Computed values

gaseous MnH(CO)2⁻ (quartet, anion of: dicarbonylhydridomanganese) was studied in ωB97X-D3(BJ), where its Mn-H distance equals 1.718 Å, its Mn-C distance (center to ligand) equals 1.918 Å, its C-Mn-C angle equals 75 degrees and its C-Mn-H angle equals 143 degrees.